First-principles data

a Na(110)/Ti3Ge(110) stack was studied in r2SCAN+rVV10, where its work of separation W_sep equals 0.988 J m-2, its shortest nearest-neighbour distance across the interface equals 2.97 Å and its CPD equals -0.822 eV.
Within r2SCAN+rVV10, P63mc AlN(0001)A on P63/mmc MoS2(0001) is found to have a work of separation W_sep of 0.791 J m-2, a shortest nearest-neighbour distance across the interface of 2.53 Å and an interface dipole potential step ΔV of 0.00315 eV.
a Co2MnGe(110)/bcc W(110) stack was studied in r2SCAN+rVV10, where its work of separation W_sep equals 5.04 J m-2, its shortest nearest-neighbour distance across the interface equals 2.52 Å and its CPD equals -0.308 eV.
Within r2SCAN+rVV10, a ZnSnP2(100)/SrTiO3(100) stack, coincidence cell 2 is found to have a work of separation W_sep of 0.432 J m-2, a shortest nearest-neighbour distance across the interface of 2.70 Å and an interface dipole potential step ΔV of -0.735 eV.